First-principles data

We ran DFT (r2SCAN) on monoclinic ScTi₅N₆ in C2/m, No. 12 and found that its mean atomic volume is 9.7 Å3/atom. We ran DFT (r2SCAN) on the (31-3) surface of CuHg2InSe4 in Cm and found that its surface energy per unit area is 0.26 J/m2. When orthorhombic MgZnS₂ in Pna2₁, No. 33 is calculated with hybrid DFT (HSE06), the computed bandgap energy is 4.03 eV. When orthorhombic Sn₃GeO₈ in Immm, No. 71 is calculated with DFT (r2SCAN), the formation enthalpy is -1.82 eV/atom.